Calculated properties

triclinic Rb4Re2O9 [P1, No. 1], gap: G0W0, wavelength: 470, thickness: 500
functional: r2SCAN with independent particles and G0W0's gap, at 470 nm
n at 470 nm (for ħω < direct E_g): 1.76
birefringence at 470 nm (if below the direct band gap): 0.091